Simulation summary

Within vdW-DF-C09, Ti2Co3Al (space group P4/mmm) is found to have a DOS within ~0.2 eV of E$_F$ of 0.880 states/eV per atom, a spin polarization near E$_F$ of 17.47 % and a maximum site-projected spin moment of 0.742 Bohr magnetons.
Within PBEsol, orthorhombic MnCr$_6$Ga$_6$ (space group Immm) is found to have a DOS within ~0.4 eV of E$_F$ of 0.749 states/eV per atom, a spin polarization near E$_F$ of 12.26 % and a maximum site-projected spin moment of 3.461 Bohr magnetons.
orthorhombic InGa$_4$AlAs$_6$ (space group Pmm2) was studied in PET-MAD-S 1.6 (machine-learned potential), where its Voigt–Reuss–Hill shear modulus equals 37.36 GPa, its E$_{VRH}$ equals 93.47 GPa, its ν$_H$ equals 0.251, its H$_V$ (empirical estimate) equals 5.641 GPa, its longitudinal acoustic velocity (polycrystalline average) equals 4.705 km s⁻¹ and its polycrystalline transverse sound velocity equals 2.713 km s⁻¹.
TiMoN (space group I41md) (+2% uniaxial strain along [110], other dimensions held) was studied in r²SCAN, where its calculated band-gap energy equals 0.00 eV.